{"formula": "Na-ordered P2-NaCo2O4", "sg": "#59", "xc": "r²SCAN+U", "cell volume per atom [Å³ per atom]": 10.8}
{"formula": "CuPO4", "sg": "#62", "xc": "r²SCAN+U", "cell volume per atom [Å³ per atom]": 12.9}
{"formula": "MoGa2B", "sg": "P-1", "xc": "r2SCAN", "cell volume per atom [Å³ per atom]": 13.7}
{"formula": "K8SrCaW4ReO20(AsO4)", "sg": "#1", "xc": "HSE06", "cell volume per atom [Å³ per atom]": 19.4}
{"formula": "Y2FeS4", "sg": "P-1", "xc": "r²SCAN+rVV10", "cell volume per atom [Å³ per atom]": 21.4}
{"formula": "YPtTiTe5", "sg": "#11", "xc": "r²SCAN+rVV10", "cell volume per atom [Å³ per atom]": 27.6}
{"formula": "Cu4AuPO4", "sg": "#2", "xc": "r²SCAN+rVV10", "cell volume per atom [Å³ per atom]": 12.6}
{"formula": "Zr2InB2", "sg": "#187", "xc": "r2SCAN", "cell volume per atom [Å³ per atom]": 15.3}